- Ba3Bi2Mg2Sb2 (space group C2/m, monoclinic): r2SCAN+rVV10 electrons per atom (filled shells, Ba 5p) 6.0, band centre from the Fermi level (filled shells, Ba 5p) -13.74 eV, electrons per atom (filled shells, Bi 6s) 1.8, band centre from the Fermi level (filled shells, Bi 6s) -10.15 eV, electrons per atom (filled shells, Bi 6p) 4.9, band centre from the Fermi level (filled shells, Bi 6p) -1.56 eV
- CLa2Ru2Zn2 (space group C2/m, monoclinic): r²SCAN electrons per atom (filled shells, La 5d) 2.3, band centre from the Fermi level (filled shells, La 5d) -2.27 eV, electrons per atom (filled shells, La 4f) 0.2, band centre from the Fermi level (filled shells, La 4f) -1.82 eV, electrons per atom (filled shells, Ru 4d) 7.4, band centre from the Fermi level (filled shells, Ru 4d) -2.48 eV
- CuMg2O8Ta2 (space group C2/c, monoclinic): r2SCAN+U electrons per atom (filled shells, Cu 3d) 9.1, band centre from the valence band top (filled shells, Cu 3d) -3.18 eV, electrons per atom (filled shells, Ta 5d) 2.3, band centre from the valence band top (filled shells, Ta 5d) -3.83 eV, electrons per atom (filled shells, O 2p) 5.1, band centre from the valence band top (filled shells, O 2p) -2.54 eV
- Mo5Nb7 (space group Cmmm, orthorhombic): r²SCAN electrons per atom (filled shells, Nb 4d) 4.2, band centre from the Fermi level (filled shells, Nb 4d) -1.89 eV, electrons per atom (filled shells, Mo 4d) 5.2, band centre from the Fermi level (filled shells, Mo 4d) -2.15 eV
- Np2BrF6 (space group C2/m): r2SCAN+U electrons per atom (filled shells, F 2p) 5.5, band centre from the valence band top (filled shells, F 2p) -5.11 eV
- CsCrVCl6 (space group P312): r2SCAN+U+rVV10 electrons per atom (filled shells, Cl 3p) 5.5, band centre from the valence band top (filled shells, Cl 3p) -3.68 eV
- F12HgK2Zn3 (space group C2/m, monoclinic): r²SCAN electrons per atom (filled shells, K 3p) 6.0, band centre from the Fermi level (filled shells, K 3p) -11.01 eV, electrons per atom (filled shells, Hg 5d) 9.6, band centre from the Fermi level (filled shells, Hg 5d) -5.03 eV, electrons per atom (filled shells, Zn 3d) 9.8, band centre from the Fermi level (filled shells, Zn 3d) -3.88 eV
- Br3PdS (space group C2/c, monoclinic): r2SCAN+rVV10 electrons per atom (filled shells, Pd 4d) 8.7, band centre from the valence band top (filled shells, Pd 4d) -3.75 eV, electrons per atom (filled shells, S 3p) 4.0, electrons per atom (filled shells, Br 4p) 5.2, band centre from the valence band top (filled shells, Br 4p) -2.47 eV
- Cr3Ga4 (space group C2/m, monoclinic): r²SCAN electrons per atom (filled shells, Cr 3d) 5.0, band centre from the Fermi level (filled shells, Cr 3d) -2.52 eV, electrons per atom (filled shells, Ga 4s) 1.1, band centre from the Fermi level (filled shells, Ga 4s) -6.68 eV, electrons per atom (filled shells, Ga 4p) 2.2, band centre from the Fermi level (filled shells, Ga 4p) -3.80 eV
- EuIn2Rh (space group Cmcm, orthorhombic): r²SCAN electrons per atom (filled shells, In 5s) 1.0, band centre from the Fermi level (filled shells, In 5s) -5.93 eV, electrons per atom (filled shells, In 5p) 1.9, band centre from the Fermi level (filled shells, In 5p) -2.70 eV
- AlCoO8W2 (space group P-1, triclinic): r2SCAN+U electrons per atom (filled shells, Co 3d) 7.2, band centre from the valence band top (filled shells, Co 3d) -3.62 eV, electrons per atom (filled shells, Al 3p) 0.6, band centre from the valence band top (filled shells, Al 3p) -6.66 eV, electrons per atom (filled shells, W 5d) 3.1, band centre from the valence band top (filled shells, W 5d) -6.04 eV
- AcAg2F8Pb (space group P-1, triclinic): r²SCAN electrons per atom (filled shells, Ac 6d) 0.8, band centre from the Fermi level (filled shells, Ac 6d) -4.49 eV, electrons per atom (filled shells, Ac 5f) 0.4, band centre from the Fermi level (filled shells, Ac 5f) -3.97 eV, electrons per atom (filled shells, F 2p) 5.6, band centre from the Fermi level (filled shells, F 2p) -3.72 eV
- C3S8 (space group P-1, triclinic): r2SCAN+rVV10 electrons per atom (filled shells, C 2p) 3.1, electrons per atom (filled shells, S 3p) 4.0, band centre from the valence band top (filled shells, S 3p) -3.66 eV
- nickel(II) molybdate (space group P21/c, monoclinic): r2SCAN+U electrons per atom (filled shells, Ni 3d) 8.1, band centre from the valence band top (filled shells, Ni 3d) -2.35 eV, electrons per atom (filled shells, Mo 4d) 3.4, band centre from the valence band top (filled shells, Mo 4d) -4.02 eV, electrons per atom (filled shells, O 2p) 4.8, band centre from the valence band top (filled shells, O 2p) -2.59 eV
- Co2LiO4 (space group P2/m, monoclinic): r2SCAN+U electrons per atom (filled shells, Co 3d) 7.0, band centre from the valence band top (filled shells, Co 3d) -2.91 eV, electrons per atom (filled shells, O 2p) 4.9, band centre from the valence band top (filled shells, O 2p) -3.28 eV
- AsBaF6Na (space group P312, trigonal): r²SCAN electrons per atom (filled shells, F 2p) 5.7, band centre from the valence band top (filled shells, F 2p) -3.54 eV
- CaCuZn (space group Pnma, orthorhombic): r²SCAN electrons per atom (filled shells, Cu 3d) 9.9, band centre from the Fermi level (filled shells, Cu 3d) -3.01 eV, electrons per atom (filled shells, Zn 3d) 10, band centre from the Fermi level (filled shells, Zn 3d) -7.35 eV
- ClPaS2 (space group Cmcm, orthorhombic): r2SCAN+rVV10 electrons per atom (filled shells, Pa 6d) 2.6, electrons per atom (filled shells, Pa 5f) 1.6, band centre from the valence band top (filled shells, Pa 5f) -2.38 eV, electrons per atom (filled shells, S 3p) 4.3, band centre from the valence band top (filled shells, S 3p) -2.76 eV, electrons per atom (filled shells, Cl 3p) 5.2
- C5H9Br3O2 (space group P21/m, monoclinic): r2SCAN+rVV10 electrons per atom (filled shells, C 2p) 2.7, band centre from the valence band top (filled shells, C 2p) -5.55 eV, electrons per atom (filled shells, H 1s) 0.7, band centre from the valence band top (filled shells, H 1s) -5.45 eV, electrons per atom (filled shells, O 2p) 4.5, band centre from the valence band top (filled shells, O 2p) -3.87 eV
- La2Ge3Si (space group Pmm2): r²SCAN electrons per atom (filled shells, Ge 4p) 2.7, band centre from the Fermi level (filled shells, Ge 4p) -3.31 eV, electrons per atom (filled shells, Si 3p) 2.7, band centre from the Fermi level (filled shells, Si 3p) -3.55 eV
- FrGa3I8 (space group C2/m, monoclinic): r2SCAN+rVV10 electrons per atom (filled shells, Ga 4s) 1.4, band centre from the valence band top (filled shells, Ga 4s) -5.43 eV, electrons per atom (filled shells, Ga 4p) 1.6, electrons per atom (filled shells, I 5p) 5.2, band centre from the valence band top (filled shells, I 5p) -1.91 eV
- FeNa4O3 (space group Cc, monoclinic): r2SCAN+U electrons per atom (filled shells, Fe 3d) 6.1, band centre from the valence band top (filled shells, Fe 3d) -3.32 eV, electrons per atom (filled shells, O 2p) 5.3, band centre from the valence band top (filled shells, O 2p) -2.07 eV
- Bi7Sb (space group Cm): r2SCAN+rVV10 electrons per atom (filled shells, Sb 5p) 3.3, band centre from the Fermi level (filled shells, Sb 5p) -2.69 eV
- AgIrLa2Pd (space group P4/nmm, tetragonal): r²SCAN electrons per atom (filled shells, Pd 4d) 9.3, band centre from the Fermi level (filled shells, Pd 4d) -2.95 eV, electrons per atom (filled shells, Ag 4d) 9.8, band centre from the Fermi level (filled shells, Ag 4d) -4.89 eV
- Cl6Cs2NaW (space group Fm-3m, cubic): r2SCAN+U+rVV10 electrons per atom (filled shells, Cs 5p) 6.0, band centre from the valence band top (filled shells, Cs 5p) -7.11 eV, electrons per atom (filled shells, W 5d) 4.4, band centre from the valence band top (filled shells, W 5d) -2.66 eV, electrons per atom (filled shells, Cl 3p) 5.6, band centre from the valence band top (filled shells, Cl 3p) -2.69 eV
- Rb3K4AgF8 (space group C2/m): r²SCAN electrons per atom (filled shells, Rb 4p) 6.0, band centre from the valence band top (filled shells, Rb 4p) -8.66 eV, electrons per atom (filled shells, K 3p) 6.0, band centre from the valence band top (filled shells, K 3p) -11.25 eV, electrons per atom (filled shells, Ag 4d) 10, band centre from the valence band top (filled shells, Ag 4d) -0.89 eV
- Ba2BiO6Pd (space group C2/m, monoclinic): r²SCAN electrons per atom (filled shells, Pd 4d) 8.2, band centre from the valence band top (filled shells, Pd 4d) -2.73 eV, electrons per atom (filled shells, O 2p) 5.1, band centre from the valence band top (filled shells, O 2p) -2.14 eV
- Pt2P (space group Cmc21): r²SCAN electrons per atom (filled shells, Pt 5d) 8.8, band centre from the Fermi level (filled shells, Pt 5d) -4.08 eV, electrons per atom (filled shells, P 3p) 3.4, band centre from the Fermi level (filled shells, P 3p) -5.95 eV
- C8H8BiCl3N4 (space group P-1, triclinic): r2SCAN+rVV10 electrons per atom (filled shells, Bi 6s) 2.0, band centre from the valence band top (filled shells, Bi 6s) -8.71 eV, electrons per atom (filled shells, Bi 6p) 1.5, band centre from the valence band top (filled shells, Bi 6p) -3.19 eV, electrons per atom (filled shells, C 2p) 2.8, band centre from the valence band top (filled shells, C 2p) -5.52 eV
- ordered Ga0.8Al0.2Sb (space group R3m, rhombohedral): r2SCAN+rVV10 electrons per atom (filled shells, Sb 5p) 3.4, band centre from the valence band top (filled shells, Sb 5p) -2.96 eV
- K2MnF5·H2O (space group P21/m, monoclinic): r2SCAN+U electrons per atom (filled shells, K 3p) 6.0, band centre from the valence band top (filled shells, K 3p) -11.47 eV, electrons per atom (filled shells, Mn 3d) 4.8, band centre from the valence band top (filled shells, Mn 3d) -3.51 eV, electrons per atom (filled shells, O 2p) 5.1, band centre from the valence band top (filled shells, O 2p) -3.76 eV
- double perovskite cesium sodium iron chloride: r2SCAN+U+rVV10 electrons per atom (filled shells, Cs 5p) 6.0, band centre from the valence band top (filled shells, Cs 5p) -5.78 eV, electrons per atom (filled shells, Fe 3d) 5.7, band centre from the valence band top (filled shells, Fe 3d) -5.80 eV, electrons per atom (filled shells, Cl 3p) 5.7, band centre from the valence band top (filled shells, Cl 3p) -1.27 eV